formula; case; theory; remark; result
bare ruthenium(0001); "reaction AlHMe2 → AlCH4* + CH2* + H* (in which further bonds part too; AlHMe2 = hydridodimethylaluminium), in-plane cell area 1.01 nm²"; rev-vdW-DF2//r2SCAN+rVV10; not checked against measurements; ΔE_rxn (separated reactants → adsorbed products) -3.52 eV
methylated amorphous SiO2 (a model of SiOCH), with 2.8 Si-CH3 and 1.4 OH per nm², carrying the product of O-H* + MoCp2H2 → O-MoH2(C5H5)* + CpH; reaction MoH2(C5H5)* + H2 → MoH3* + CpH, in-plane cell area 1.45 nm²; ωB97M-V//r2SCAN+rVV10; "not checked against measurements; one patch of a glass that a learned potential made; the slab may have a lower form"; overall reaction energy, separated reactants to separated products 3.06 eV
bare TiN(100); "reaction Mo(cht)(CO)3 → C10H7MoO3* + H* (by C-H scission, on the surface's metal atoms; Mo(cht)(CO)3 = tricarbonyl(cycloheptatriene)molybdenum) at a full inhibitor layer of trimethoxy(propyl)silane (bound by Si(nPr)(OMe)3 → SiC5H13O2* + CH3O*; 1.7 per nm²), 1.78 nm² cell"; rev-vdW-DF2//r2SCAN+rVV10; not checked against measurements; ΔE_rxn (separated reactants → adsorbed products) 1.04 eV
bare molybdenum(110); "reaction [C4H9S]* + InCp → C5H5* + [C4H9S]In (InCp = (cyclopentadienyl)indium) at a full inhibitor layer of butanethiol (bound by BuSH → C4H9S* + ½ H2; 5.9 per nm²), less one molecule per cell,, in-plane cell area 1.54 nm²"; rev-vdW-DF2//r2SCAN+rVV10; not checked against measurements; overall reaction energy, separated reactants to separated products 1.95 eV
a-HfO2 slab with 6.7 surface OH per nm²; "reaction Hf(NO3)4 → Hf(NO3)3* + NO3* at a full inhibitor layer of butanethiol (bound by BuSH + OH* → C4H9S* + H2O; 3.3 per nm²), less one molecule per cell,, in-plane cell area 1.19 nm²"; ωB97M-V//r2SCAN+rVV10; "not checked against measurements; in the adsorbed product the ligand only bridges to the surface; one patch of a glass that a learned potential made"; ΔE_rxn (separated reactants → adsorbed products) -1.46 eV
amorphous MoO3 with 4.1 × 10¹⁴ OH/cm² (model of Mo native oxide); "reaction [C4H9O3P]H* + Ru(EtCp)2 → [C4H9O3P]Ru(EtCp)* + EtCpH (Ru(EtCp)2 = bis(ethylcyclopentadienyl)ruthenium) at a full inhibitor layer of butylphosphonic acid (bound by BuPO3H2 + OH* → PC4H10O3* + H2O; 3.4 per nm²), less one molecule per cell,, in-plane cell area 1.46 nm²"; optB88-vdW//r2SCAN+rVV10; "not checked against measurements; may be too low, as electrons probably enter the slab's coarsely sampled conduction band; one patch of a glass that a learned potential made; the reference layer relaxed to a lower form"; "ΔE_rxn (separated reactants → adsorbed products) -0.37 eV; overall reaction energy, separated reactants to separated products 1.47 eV"
bare copper(111); "reaction Ru(EtCp)(NC4H4) → C11H12NRu* + H* (by C-H scission; Ru(EtCp)(NC4H4) = (ethylcyclopentadienyl)(pyrrolyl)ruthenium) at a full inhibitor layer of aniline (bound by aniline → C6H6N* + ½ H2; 5.4 per nm²), less one molecule per cell,, in-plane cell area 1.48 nm²"; optB88-vdW//r2SCAN+rVV10; not checked against measurements; ΔE_rxn (separated reactants → adsorbed products) 1.13 eV
Si(100)-(2×1), with one OH and one H on each dimer, and every OH on the same side of the row; reaction O-H* + Ru(dmbd)(CO)3 → O-Ru(CO)3(dmbd·H)* (Ru(dmbd)(CO)3 = tricarbonyl(2,3-dimethylbutadiene)ruthenium), 1.18 nm² cell; ωB97M-V//r2SCAN+rVV10; not checked against measurements; ΔE_rxn (separated reactants → adsorbed products) -0.52 eV